Calculated properties

formula	symmetry	system	functional	remark	defect formation enthalpy ΔHf [eV]
Ca5InGa2	Fmmm	neutral Ca-on-In antisite, 32-atom cell, from the pure elements	BEEF-vdW	doubtful: it includes the strain energy of another functional's geometry	1.99